DFT results

clean m-HfO₂(-111), surface Hf atom (bonded to 6 O, and to 2 C of the adsorbate; 1.1 Å below the adsorbate-free surface's top heavy atom) beside intact adsorbed C2H4, θ = 0.76 nm⁻² by r2SCAN+rVV10 -> minimum Hf–O bond length 2.05 Å, d_max(Hf–O) 2.27 Å, d(Hf–C_ads) 2.90 Å
β-Si3N4(0001) with 6.0 F and 6.0 NH per nm², Hf atom (in C4H12HfO4; bonded to 4 O, and to F of the surface) of reacted Hf(OMe)4 (turned into C4H12FHfO4 (with F from the slab, on Si)), θ = 0.67 nm⁻² by r2SCAN+rVV10 (remark: other products may be lower) -> minimum Hf–O bond length 1.91 Å, d_max(Hf–O) 2.37 Å, Hf–F(surf) bond length 2.00 Å, perpendicular height above the outermost heavy atom of the adsorbate-free substrate 2.0 Å
hydroxylated α-Al2O3(0001), with 15.3 bridging OH per nm², Hf atom (bonded to 4 O, and to O of the surface) of intact adsorbed Hf(OEt)4, coverage 0.73 per nm² by r2SCAN+rVV10 -> minimum Hf–O bond length 1.93 Å, d_max(Hf–O) 2.00 Å, Hf–O(surf) bond length 2.28 Å, perpendicular height above the outermost heavy atom of the adsorbate-free substrate 2.5 Å